Calculated properties

crystal & symmetry & theory & volume per atom [Å³/atom] \\
\hline
LaAu2Ga2 & I4/mmm & r²SCAN & 21 \\
Sr3Ag4Sn7 & C2/m & r²SCAN & 26 \\
Cs$_2$RbCo(CN)$_6$ & P2$_1$/c & r²SCAN & 22 \\
lithium metathiogermanate (Li$_2$GeS$_3$) & Cmc2$_1$ & r²SCAN & 20 \\
Hf$_2$ZrP & Cmcm & r²SCAN & 19 \\
C14H16AlNS2 & P-1 & r2SCAN+rVV10 & 10 \\
Ca$_2$RhAl$_3$ & P6$_3$/mmc & r²SCAN & 20 \\
Sc$_4$ZrCu & P4/mmm & r²SCAN & 22 \\